Measurements on Al2O3 (corundum, R-3c) find a static permittivity of 9.8 (substrate ceramic). Within DFT-HSE06, Al2O3 (alumina) in Cm, No. 8 is found to have a static dielectric constant of 7.5. LiAlTiO4 in P4322, No. 95 was studied in r2SCANh, where its static dielectric constant equals 18.5. In experiments on Ga2O3 (C2/m), the static permittivity is 10 (approximate). Within DFT-r2SCAN, Ga2O3 in Cmc21 is found to have a static dielectric constant of 7.1. Within r2SCANh, CaHgO2 in R-3m, No. 166 is found to have a static dielectric constant of 7.0. Be19CrO20 in P-4m2, No. 115 was studied in r2SCAN+U, with PBEsol+U's ε∞, where its static dielectric constant equals 7.3. Within DFT-r2SCAN, Y2O2Te (yttrium oxytelluride) in I4/mmm, No. 139 is found to have a static dielectric constant of 23.4. Within DFT-r2SCAN, KTlRe2O8 in P-1, No. 2 is found to have a static dielectric constant of 7.3. BeSiP2 in I-42d was studied in DFT-r2SCAN, where its static dielectric constant equals 9.8. HfZr7O16 in I-4m2, No. 119 was studied in DFT-r2SCAN, where its static dielectric constant equals 59.5. ZnBeTe2 in I-42d, No. 122 was studied in HSEsol, where its static dielectric constant equals 9.1. Experiment gives WO3 (monoclinic, P21/c) a static permittivity of 1000 (298 K, approximate value). Within r2SCAN+U, WO3 (tungsten trioxide) in P21/c, No. 14 is found to have a static dielectric constant of 40.6. famatinite-type Ga3AlAs4 was studied in HSEsol, where its static dielectric constant equals 11.9. Ba3Zn7O10 in Pnnm, No. 58 was studied in DFT-r2SCAN, where its static dielectric constant equals 15.5. Ba2FeSbS5 in Pnma, No. 62 was studied in r2SCAN+rVV10, with PBEsol+U's ε∞, where its static dielectric constant equals 13.5. CuSi2P3 in Cc, No. 9 was studied in DFT-r2SCAN, where its static dielectric constant equals 14.1. Within DFT-r2SCAN, Ti6O9(BO3)N in P-6 is found to have a static dielectric constant of 35.3. Within HSE06+D3, YIrSe3 in Pnma, No. 62 is found to have a static dielectric constant of 19.8. AgBS2 in I-42d was studied in DFT-r2SCAN, where its static dielectric constant equals 9.4. Nb6V3O11 in P-3m1, No. 164 was studied in r2SCAN+U, with HSE06's ε∞, where its static dielectric constant equals 15.7. CsHgScSe3 in P21/m was studied in HSEsol, where its static dielectric constant equals 15.8. Mn4Ti3Ge5O20 in P-1, No. 2 was studied in r2SCAN+U, with HSE06's ε∞, where its static dielectric constant equals 20.6. Within r2SCAN+U, with HSE06's ε∞, perovskite MnVO3 is found to have a static dielectric constant of 69.7. Within r2SCAN+rVV10, SrAgP in P63/mmc is found to have a static dielectric constant of 20.8. Within r2SCAN+U, with PBEsol+U's ε∞, BaSr3Mn4O12 in Im-3m is found to have a static dielectric constant of 183.9.